DFT results

r²SCAN gives a substitutional Cl impurity at the S site (ClS) (site 2 of 7) in trigonal S₇Sn₃TeTi in No. 156 (sublattice concentration 1/21) a N(E) within ~0.4 eV of EF of 0.364 states/eV per atom.

r2SCAN+D3(BJ) predicts that trigonal Pt₃Se₈Ta in No. 164 has a N(E) within ~0.4 eV of EF of 0.220 states/eV per atom.

r²SCAN gives a neutral Ge-site vacancy (VGe) in tetragonal GeMg₂PtSr in No. 107 (supercell of 25 atoms) a N(E) within ~0.4 eV of EF of 0.386 states/eV per atom.

r²SCAN predicts that a neutral Ge-site vacancy (VGe) (next to 6 Fe and 3 Mn) in hexagonal FeGeMn in No. 189 (supercell of 27 atoms) has a N(E) within ~0.4 eV of EF of 0.556 states/eV per atom, a spin polarization near the Fermi level of -52.32 %, a total spin moment ms of the cell of 49.51 μB and a maximum spin magnetic moment on a single atom of 3.350 μB.

GGA-PBEsol gives a substitutional Bi impurity at the Ti site (BiTi) (site 1 of 2) in orthorhombic N₄Ti₃Zr in No. 47 (sublattice concentration 1/12) a N(E) within ~0.4 eV of EF of 0.362 states/eV per atom.

HSE predicts that a substitutional In impurity at the Pd site (InPd) (site 1 of 3) in tetragonal Ge₃La₂Pd₄Si in No. 115 (sublattice concentration 1/16) has a N(E) within ~0.4 eV of EF of 0.358 states/eV per atom.

r2SCAN-L gives a substitutional In impurity at the Pd site (InPd) (4-fold site) in orthorhombic AgAl₄Pd₃Y₂ in No. 21 (sublattice concentration 1/9) a N(E) within ~0.4 eV of EF of 0.566 states/eV per atom.

r2SCAN+SOC predicts that a neutral Zr vacancy (next to 3 Ni, 6 Si and 5 Zr) in Zr4NiSi4 in C2/m (27-atom cell) (remark: doubtful: the average over energy may be far from the value at the Fermi level itself, and can even change the other way) has a N(E) within ~0.4 eV of EF of 0.452 states/eV per atom.